{"compound": "MnN", "space_group": "I-4m2", "method": "WC", "computed bandgap [eV]": 0.00}
{"compound": "GeSi5", "space_group": "P2/m", "system": "at 3 GPa", "method": "GFN1-xTB (tight binding)", "average electron effective mass [m_e]": 0.38}